First-principles data

PET-OMat-S+D3(BJ) (machine-learned potential) predicts that SbAsTe3 in P1 has a vt (polycrystal) of 1.465 km/s and a Debye temperature from elastic constants of 155.3 K.

r2SCAN predicts that Be2Cd2Se3Te in C2 has a vt (polycrystal) of 2.294 km/s and a Debye temperature from elastic constants of 265.7 K.